First-principles data

When the (010) surface of InGaAlP3 in Cm (4.0 Å film) is calculated with HSE06@PBE, the theoretical E$_{g}$ is 2.82 eV. We ran PET-OMAD-S (machine-learned potential) on monoclinic InGaAl2S6 in Cm, monoclinic and found that its Hill-averaged shear modulus G$_{H}$ is 33.05 GPa, its Hill Young's modulus E$_{H}$ is 84.98 GPa, its highest phonon frequency at q = 0 for the cell used in the calculation is 473.6 1/cm and its E$_{mix}$ (ref. GaAlS$_{3}$ and InAlS$_{3}$, both Cm) is -19.99 meV atom⁻¹. We ran r2SCAN on the (100) surface of orthorhombic NiGe in Pnma (10.8 Å film) (remark: doubtful: it includes the strain energy of another functional's geometry) and found that its surface formation energy is 1.98 J m-2. We ran r2SCAN on Zn2CdHg3Te6 in Cm and found that its lattice parameter a is 7.828 angstrom, its unit-cell edge length b is 13.57 angstrom, its c-axis length is 7.460 angstrom, its crystal density is 6.751 g/cm3, its average nearest-neighbor distance is 2.730 angstrom and its β (conventional cell) is 90.01 °. We ran HSEsol on Al$_{2}$NP(11-20) in #156 (6.9 Å thick film) and found that its theoretical E$_{g}$ is 2.36 eV. We ran PBE on CuPt-ordered GaAlAs$_{2}$(11-20) in #160 (10.2 Å thick film) and found that its surface formation energy is 0.64 J m-2. When AgAl$_{5}$(100) in #12 (21.0 Å thick film) is calculated with PBEsol, the surface formation energy is 0.97 J m-2. We ran PBEsol on the (100) surface of TaPtSi2 in Pmn21 (7.0 Å film) (remark: doubtful: the gap is so narrow that the bands may be crossed or inverted) and found that its theoretical minimum direct band gap is 0.086 eV. When 1T-PtSe$_{2}$ is calculated with LDA (remark: doubtful: it includes the strain energy of another functional's geometry), the E$_{f}$ is -0.41 eV/atom. We ran PBE+D3(BJ) on Ti2Cl3Br3 in R3 and found that its E$_{f}$ is -1.57 eV/atom. We ran PBE on Hf$_{2}$Ti$_{5}$IrSi$_{8}$ in #6 and found that its average DOS within approximately ±0.4 eV of the Fermi level is 0.475 states/eV per atom. When the (001) surface of LuN in Fm-3m (11.8 Å film) is calculated with PBE, the valence band maximum below the vacuum level is 3.31 eV. We ran RPBE on neutral antisite Sc on the Bi sublattice (ScBi) (site 2 of 2) in ScBi$_{2}$AlO$_{6}$ in #146 (30-atom host supercell, chemical potentials taken from the elemental phases) (remark: doubtful: it includes the strain energy of another functional's geometry) and found that its formation energy E$_{f}$ is -5.11 eV. We ran revPBE+D3(BJ) on rutile GeO$_{2}$(100) in #136 (8.9 Å thick film) (remark: doubtful: it includes the strain energy of another functional's geometry) and found that its surface formation energy is 1.27 J m-2. We ran LDA on ZrGeTe$_{4}$(110) in #36 (3.8 Å thick film) (remark: doubtful: it includes the strain energy of another functional's geometry) and found that its surface formation energy is 0.54 J m-2. When an ultrathin sheet of Hf$_{2}$SnS$_{3}$Se$_{3}$ is calculated with PBE, the CBM depth below vacuum is 5.49 eV.